Crystal	Space group	Method	EPC constant λ
Sr10Sb4O3	I4/mmm	linear response in PBEsol	0.37
Sc3AsSe2	C2/c	linear response in r²SCAN	0.35
Ca2ZrN2	P-3m1	linear response in PBEsol	0.22
Sn4As3	R-3m	linear response in PBEsol	0.44